DFT results

Calculations on CoInNi4 in Pm with PBEsol yield a lattice parameter a of 4.318 Å, a lattice constant b of 2.668 Å, a lattice parameter c of 6.213 Å, a calculated density of 9.490 g/cc, an avg. NN distance r_NN of 2.447 Å and a lattice parameter β (conventional cell) of 92.91 degrees.
Calculations on ordered MgTe0.2Se0.8 in Immm with HSE06 yield a formation energy from the elements of -1.29 eV/atom.
Calculations on VTaCTe2 in P3m1 with rVV10 yield a formation energy from the elements of -0.35 eV/atom.
Calculations on Al2MgO6Sn in P-3m1 with rev-vdW-DF2 yield a reflectivity at 589 nm of 9.390 %, a n(589 nm) of 1.874, an imaginary refractive index (589 nm) of 0.115, a n(193 nm) of 2.125 and an imaginary refractive index (193 nm) of 0.337.